Computed values

The mean line of the regular Si atoms inside the Si in a stack of HfO2/SiO2 on Si(001) (model 2) was studied in r2SCAN ΔSCF on HSE06 geometries (remark: one small model of the interface), where its Si 2p BE (vs. Si VBM, calibrated to one measured line) equals 99.30 eV.